cubic boron nitride, nickel at an interstitial site, net charge: +2, number of unpaired electrons: 2 | HSE06 | Ni self-force constant (same in all directions): 45.5 eV/Å²
wurtzite zinc oxide, nickel-for-zinc substitution, net charge: +1, number of unpaired electrons: 3 | r2SCAN | Ni self-force constant along the softest principal axis: 15.8 eV/Å² | Ni self-force constant in the principal direction of intermediate stiffness: 16.8 eV/Å² | maximum principal value of the onsite force-constant tensor Φii of the nickel atom: 16.8 eV/Å²